Calculated properties

Crystal; Symmetry; System; Method; c-axis κ_lat at room temperature from first-principles Boltzmann transport (r²SCAN) [W/m·K]
tetragonal BeSi2CN2; No. 119; temperature: 300, grain: 20; r2SCAN; 118.12
trigonal Y3Cu2AuTe6; No. 157; temperature: 300; r2SCAN; 0.88